Calculated properties

compound, space group, case, functional, me* [mₑ]
TiAg2Cs2Te4, "P42/mcm, no. 132", -, DFT (PBEsol), 0.87
GeC3O8, "C2, no. 5", under biaxial strain of +4.5% in the (001) plane, GLLB-SC, 0.97
Zn5MgS6, "Cm, no. 8", under an applied pressure of 8 GPa, DFT (PBE), 0.20
Zn2Mg2S3Se, "Amm2, no. 38", under biaxial strain of -2% in the (100) plane, DFT (PBE), 0.20